a-InGaO (In:Ga = 1:5), Ga atom (neighbours O at 1.84, 1.85, 1.90 and 2.28 Å; H at 1.59 Å; nearest metal Ga at 2.99 Å; 1.59 Å from the defect) at an O vacancy holding one H (charge +1; as H on metal; the missing O was bonded to 3 Ga; nearest metals Ga at 1.8 Å, Ga at 2.0 Å, Ga at 2.1 Å, Ga at 3.1 Å and Ga at 3.6 Å) by r2SCAN ΔSCF (remark: not checked against measurements; a learned potential made the glass; without the cell's charged background, about 0.2 eV higher per unit of positive charge) => core-level Ga 2p binding-energy shift (relative to its element's mean in the defect-free film) -0.42 eV
Al0.25Ga0.75N/GaN(0001) with the Al0.25Ga0.75N coherently strained to the substrate, Ga atom (bonded to 3 N at 1.88 Å; 2.0 Å from the defect's centre; 6.0 Å into the GaN from the interface at the N face (000-1) of GaN) at interstitial H (charge +1; 5.0 Å into the GaN from the interface at the Ga face (0001) of GaN) in a stack by PBEsol ΔSCF on HSE06 geometries (remark: atoms' shifts narrowly missed their lab check; one small model of the interface; the alloy is an ordered stand-in) => core-level Ga 2p binding-energy shift (relative to the same atom without the defect) 1.04 eV, initial-state part of the Ga 2p shift (relative to the same atom without the defect) 1.20 eV, final-state (screening) part of the Ga 2p shift (relative to the same atom without the defect) -0.16 eV
GaN with Si3N4 films on its polar faces, Ga atom (bonded to 1 H at 1.76 Å and 4 N at 2.00 to 2.01 Å; bonded to the added H; 4.0 Å into the GaN from the interface at the N face (000-1) of GaN) at interstitial H (charge -1; 4.6 Å into the GaN from the interface at the N face (000-1) of GaN) in a stack by r2SCAN ΔSCF on HSE06 geometries (remark: atoms' shifts narrowly missed their lab check; one small model of the interface) => core-level Ga 2p binding-energy shift (relative to the mean line inside the GaN without the defect) -0.69 eV
a-GaZnO (Ga:Zn = 2:1), Ga atom (neighbours O at 1.80, 1.84, 1.87 and 1.88 Å; nearest metal Ga at 2.93 Å; 2.28 Å from the defect) at interstitial H (charge +1; as a hydroxyl; nearest metals Ga at 2.3 Å, Ga at 2.4 Å, Ga at 2.6 Å, Ga at 3.3 Å and Ga at 3.3 Å) by LAK ΔSCF on r2SCAN geometries (remark: not checked against measurements; a learned potential made the glass; without the cell's charged background, about 0.2 eV higher per unit of positive charge) => core-level Ga 2p binding-energy shift (relative to its element's mean in the defect-free film) 0.08 eV
β-Ga2O3, defect pair of N replacing O and S replacing O, charge +1, on the O site with 3 Ga at 1.84 to 1.94 Å, atom: Ga with 5 O at 1.88 to 2.19 Å and 1 S at 2.31 Å, 2.3 Å from the defect by HSE06 ΔSCF on r2SCAN geometries (remark: such values missed their lab check, which had only other elements) => core-level Ga 2p binding-energy shift (relative to the same site in the perfect crystal) 0.54 eV, core-level Ga 2p binding-energy shift (relative to the mean over Ga's sites in the perfect crystal) 0.50 eV
a-InGaZnO (In:Ga:Zn = 3:2:1), Ga atom (neighbours O at 1.80, 1.85, 1.87 and 1.93 Å; nearest metal In at 3.11 Å; 2.45 Å from the defect) at interstitial H (charge +1; as a hydroxyl; nearest metals Ga at 2.4 Å, Zn at 2.7 Å, In at 2.7 Å, Ga at 2.8 Å and In at 3.2 Å) by LAK ΔSCF on r2SCAN geometries (remark: not checked against measurements; a learned potential made the glass; without the cell's charged background, about 0.2 eV higher per unit of positive charge) => core-level Ga 2p binding-energy shift (relative to its element's mean in the defect-free film) 0.43 eV